Compound	Space group	Case	Functional	Remark	Result
4H-SiC	-	C vacancy complexed with a C vacancy, in its lowest form at each charge	HSE	not checked against measurements	lowest eigenvalue of the elastic dipole tensor in charge state 0 (positive for lattice expansion) -24.4 eV; second-largest principal component of the elastic dipole tensor for charge state 0 (positive if the defect expands the lattice) 3.2 eV; P1 in the 0 charge state (elastic dipole principal values ordered P1 ≥ P2 ≥ P3, positive for dilatation of the crystal) 10.8 eV
alpha-Al2O3	-	Pt at an interstitial site, in its lowest form at each charge	HSE	not checked against measurements	algebraically smallest eigenvalue of Pij, the elastic dipole tensor, in the +2 charge state with EF at the valence-band edge (positive if the crystal expands) 17.9 eV; intermediate principal value of the force dipole tensor (elastic dipole, positive for dilation of the crystal) in the +2 charge state, EF at the valence band top 22.8 eV; P_max(q = +2, EF = E_VBM), largest eigenvalue of the elastic dipole tensor (positive = expansion) 57.8 eV
FeSi-type CoSi	-	Co-site Sb	GGA-PBEsol	not checked against measurements	minimum principal component of the elastic dipole tensor (positive = expansive) 22.6 eV; intermediate eigenvalue of the elastic dipole tensor (positive for lattice expansion) 22.6 eV; elastic dipole tensor, max. principal value (> 0 for expansion) 27.1 eV
B4 ZnO	-	O-site F, in its lowest form at each charge	DD-r2SCAN	not checked against measurements	algebraically smallest eigenvalue of Pij, the elastic dipole tensor, in the +1 charge state with EF at the valence-band edge (positive if the crystal expands) 4.6 eV; intermediate principal value of the force dipole tensor (elastic dipole, positive for dilation of the crystal) in the +1 charge state, EF at the valence band top 6.0 eV; P_max(q = +1, EF = E_VBM), largest eigenvalue of the elastic dipole tensor (positive = expansion) 6.0 eV
β-Ga2O3	C2/m, monoclinic	C at an interstitial site, in the lowest form on its migration path	r²SCAN	not checked against measurements	lowest eigenvalue of the elastic dipole tensor in charge state 0 (positive for lattice expansion) 9.1 eV; second-largest principal component of the elastic dipole tensor for charge state 0 (positive if the defect expands the lattice) 13.2 eV; P1 in the 0 charge state (elastic dipole principal values ordered P1 ≥ P2 ≥ P3, positive for dilatation of the crystal) 23.7 eV
zinc-blende Si0.5Ge0.5	F-43m, cubic	Si-site B complexed with a Si vacancy, an ordered alloy, in its lowest form at each charge	r²SCAN	the spin is unsure; the pair may not be bound; not checked against measurements	algebraically smallest eigenvalue of Pij, the elastic dipole tensor, in the -2 charge state with EF at the valence-band edge (positive if the crystal expands) -16.8 eV; intermediate principal value of the force dipole tensor (elastic dipole, positive for dilation of the crystal) in the -2 charge state, EF at the valence band top -15.1 eV; P_max(q = -2, EF = E_VBM), largest eigenvalue of the elastic dipole tensor (positive = expansion) -10.3 eV
wurtzite GaN	-	Ga-site Ag, in its lowest form at each charge	r²SCAN	not checked against measurements	algebraically smallest eigenvalue of Pij, the elastic dipole tensor, in the -2 charge state with EF at the valence-band edge (positive if the crystal expands) 9.4 eV; intermediate principal value of the force dipole tensor (elastic dipole, positive for dilation of the crystal) in the -2 charge state, EF at the valence band top 9.4 eV; P_max(q = -2, EF = E_VBM), largest eigenvalue of the elastic dipole tensor (positive = expansion) 15.7 eV
diamond cubic Si	Fd-3m	interstitial C next to interstitial N, in its lowest form at each charge	r²SCAN	-	algebraically smallest eigenvalue of Pij, the elastic dipole tensor, in the -1 charge state with EF at the valence-band edge (positive if the crystal expands) -1.8 eV; intermediate principal value of the force dipole tensor (elastic dipole, positive for dilation of the crystal) in the -1 charge state, EF at the valence band top 4.2 eV; P_max(q = -1, EF = E_VBM), largest eigenvalue of the elastic dipole tensor (positive = expansion) 25.2 eV
wurtzite AlN	P63mc, hexagonal	N-site P, in its lowest form at each charge	r²SCAN	not checked against measurements	lowest eigenvalue of the elastic dipole tensor in charge state 0 (positive for lattice expansion) 19.5 eV; second-largest principal component of the elastic dipole tensor for charge state 0 (positive if the defect expands the lattice) 20.5 eV; P1 in the 0 charge state (elastic dipole principal values ordered P1 ≥ P2 ≥ P3, positive for dilatation of the crystal) 20.5 eV
cubic BAs	F-43m, cubic	As vacancy complexed with a B vacancy, in its lowest form at each charge	HSE	not checked against measurements	algebraically smallest eigenvalue of Pij, the elastic dipole tensor, in the +1 charge state with EF at the valence-band edge (positive if the crystal expands) -0.1 eV; intermediate principal value of the force dipole tensor (elastic dipole, positive for dilation of the crystal) in the +1 charge state, EF at the valence band top -0.1 eV; P_max(q = +1, EF = E_VBM), largest eigenvalue of the elastic dipole tensor (positive = expansion) 4.1 eV
monoclinic HfO2	-	Hf-site La, in its lowest form at each charge	DD-r2SCAN	the supercell may bias an open shell's anisotropy; not checked against measurements	lowest eigenvalue of the elastic dipole tensor in charge state 0 (positive for lattice expansion) 13.4 eV; second-largest principal component of the elastic dipole tensor for charge state 0 (positive if the defect expands the lattice) 18.4 eV; P1 in the 0 charge state (elastic dipole principal values ordered P1 ≥ P2 ≥ P3, positive for dilatation of the crystal) 26.9 eV
C-type Sc2O3	-	O-site N, in its lowest form at each charge	DD-r2SCAN	not checked against measurements	algebraically smallest eigenvalue of Pij, the elastic dipole tensor, in the -1 charge state with EF at the valence-band edge (positive if the crystal expands) 3.1 eV; intermediate principal value of the force dipole tensor (elastic dipole, positive for dilation of the crystal) in the -1 charge state, EF at the valence band top 3.4 eV; P_max(q = -1, EF = E_VBM), largest eigenvalue of the elastic dipole tensor (positive = expansion) 5.1 eV
alpha-quartz SiO2	-	Na at an interstitial site, in the lowest form on its migration path	HSE	not checked against measurements	algebraically smallest eigenvalue of Pij, the elastic dipole tensor, in the +1 charge state with EF at the valence-band edge (positive if the crystal expands) 0.2 eV; intermediate principal value of the force dipole tensor (elastic dipole, positive for dilation of the crystal) in the +1 charge state, EF at the valence band top 1.1 eV; P_max(q = +1, EF = E_VBM), largest eigenvalue of the elastic dipole tensor (positive = expansion) 6.1 eV
InGaZnO4	P2/m, monoclinic	Zn-site Li complexed with Ga-site Si, with its cations ordered, in its lowest form at each charge	HSE	the supercell may bias an open shell's anisotropy; not checked against measurements	algebraically smallest eigenvalue of Pij, the elastic dipole tensor, in the +1 charge state with EF at the valence-band edge (positive if the crystal expands) -10.1 eV; intermediate principal value of the force dipole tensor (elastic dipole, positive for dilation of the crystal) in the +1 charge state, EF at the valence band top -3.6 eV; P_max(q = +1, EF = E_VBM), largest eigenvalue of the elastic dipole tensor (positive = expansion) 4.6 eV
diamond-cubic Ge	Fd-3m	interstitial C, in the lowest form on its migration path	r²SCAN	this method missed its lab check	lowest eigenvalue of the elastic dipole tensor in charge state 0 (positive for lattice expansion) -3.6 eV; second-largest principal component of the elastic dipole tensor for charge state 0 (positive if the defect expands the lattice) 6.8 eV; P1 in the 0 charge state (elastic dipole principal values ordered P1 ≥ P2 ≥ P3, positive for dilatation of the crystal) 14.6 eV
monoclinic ZrO2	P21/c	F on O's site next to N on O's site, in its lowest form at each charge	HSEsol	the pair may not be bound; the supercell may bias an open shell's anisotropy; not checked against measurements	algebraically smallest eigenvalue of Pij, the elastic dipole tensor, in the +3 charge state with EF at the valence-band edge (positive if the crystal expands) -3.3 eV; intermediate principal value of the force dipole tensor (elastic dipole, positive for dilation of the crystal) in the +3 charge state, EF at the valence band top 8.1 eV; P_max(q = +3, EF = E_VBM), largest eigenvalue of the elastic dipole tensor (positive = expansion) 10.2 eV
HfZrO4	Pc	Al on Zr's site next to interstitial H, an ordered alloy, in its lowest form at each charge	HSE	not checked against measurements	lowest eigenvalue of the elastic dipole tensor in charge state 0 (positive for lattice expansion) -9.9 eV; second-largest principal component of the elastic dipole tensor for charge state 0 (positive if the defect expands the lattice) -3.2 eV; P1 in the 0 charge state (elastic dipole principal values ordered P1 ≥ P2 ≥ P3, positive for dilatation of the crystal) 7.6 eV
bixbyite In2O3	-	F at an interstitial site, in its lowest form at each charge	HSEsol	the supercell may bias an open shell's anisotropy; not checked against measurements	lowest eigenvalue of the elastic dipole tensor in charge state 0 (positive for lattice expansion) 4.8 eV; second-largest principal component of the elastic dipole tensor for charge state 0 (positive if the defect expands the lattice) 8.9 eV; P1 in the 0 charge state (elastic dipole principal values ordered P1 ≥ P2 ≥ P3, positive for dilatation of the crystal) 12.8 eV
hcp Ru	-	substitutional Pt complexed with a Ru vacancy, in the lowest form on its migration path	GGA-PBEsol	a rival form or path lies close; this method missed its lab check	minimum principal component of the elastic dipole tensor (positive = expansive) -6.2 eV; intermediate eigenvalue of the elastic dipole tensor (positive for lattice expansion) -5.8 eV; elastic dipole tensor, max. principal value (> 0 for expansion) -4.9 eV
CuAu-I ordered In0.5Ga0.5As	P-4m2, tetragonal	As self-interstitial, an ordered alloy, in its lowest form at each charge	HSE	not checked against measurements	algebraically smallest eigenvalue of Pij, the elastic dipole tensor, in the +1 charge state with EF at the valence-band edge (positive if the crystal expands) 6.2 eV; intermediate principal value of the force dipole tensor (elastic dipole, positive for dilation of the crystal) in the +1 charge state, EF at the valence band top 10.5 eV; P_max(q = +1, EF = E_VBM), largest eigenvalue of the elastic dipole tensor (positive = expansion) 20.5 eV
sphalerite (ZnS)	-	S-site Cl complexed with a S vacancy, in the lowest form on its migration path	GGA-PBEsol	a rival form or path lies close; not checked against measurements	algebraically smallest eigenvalue of Pij, the elastic dipole tensor, in the +1 charge state with EF at the valence-band edge (positive if the crystal expands) -8.3 eV; intermediate principal value of the force dipole tensor (elastic dipole, positive for dilation of the crystal) in the +1 charge state, EF at the valence band top -4.0 eV; P_max(q = +1, EF = E_VBM), largest eigenvalue of the elastic dipole tensor (positive = expansion) -1.5 eV
hexagonal La2O3	-	W at an interstitial site, in the lowest form on its migration path	GGA-PBEsol	not checked against measurements	algebraically smallest eigenvalue of Pij, the elastic dipole tensor, in the +2 charge state with EF at the valence-band edge (positive if the crystal expands) 5.7 eV; intermediate principal value of the force dipole tensor (elastic dipole, positive for dilation of the crystal) in the +2 charge state, EF at the valence band top 7.1 eV; P_max(q = +2, EF = E_VBM), largest eigenvalue of the elastic dipole tensor (positive = expansion) 7.1 eV
β-Si3N4	-	Si-site Mg, in its lowest form at each charge	HSE	the supercell may bias an open shell's anisotropy; not checked against measurements	lowest eigenvalue of the elastic dipole tensor in charge state 0 (positive for lattice expansion) 10.7 eV; second-largest principal component of the elastic dipole tensor for charge state 0 (positive if the defect expands the lattice) 16.2 eV; P1 in the 0 charge state (elastic dipole principal values ordered P1 ≥ P2 ≥ P3, positive for dilatation of the crystal) 22.9 eV
Si2N2O	Cmc21	F on O's site next to O on N's site, in its lowest form at each charge	r²SCAN	the pair may not be bound; not checked against measurements	algebraically smallest eigenvalue of Pij, the elastic dipole tensor, in the +2 charge state with EF at the valence-band edge (positive if the crystal expands) -10.0 eV; intermediate principal value of the force dipole tensor (elastic dipole, positive for dilation of the crystal) in the +2 charge state, EF at the valence band top -5.1 eV; P_max(q = +2, EF = E_VBM), largest eigenvalue of the elastic dipole tensor (positive = expansion) -1.9 eV